| Compound | Case | Functional | Remark | Result |
|---|---|---|---|---|
| CH2C(O)CHNCHO* → OCHNCHCO* + CH2* on Cu(111) | - | r²SCAN+rVV10//rev-vdW-DF2 | not checked against measurements | reaction energy with each species adsorbed separately 1.41 eV |
| wurtzite AlN with 16.7% Be and 16.7% Sn on the cation sublattice | zero external stress, random alloy modelled by one Al32Be8Sn8N48 SQS | r2SCAN | not checked against measurements | a-axis lattice constant 3.133 Å; unit-cell parameter c 5.029 Å |
| tetragonal-phase HfO2 with space group P42/nmc | in-plane cell vectors of the polar phase's (101) plane scaled by -1% biaxial strain, own orientation of lowest energy | r²SCAN+rVV10 | - | volume per cation 32.61 Å3; average biaxial film stress σ_f (compressive negative) -4.3 GPa |
| zb-GaN:O (6.25% of anion sites) with compensating cation vacancies (2.08% of cation sites) | relaxed lattice, Ga47N45O3 simulation cell | PBEsol | the same calculation in HSE06 missed its lab check | computed band gap (counting any defect levels) 1.11 eV |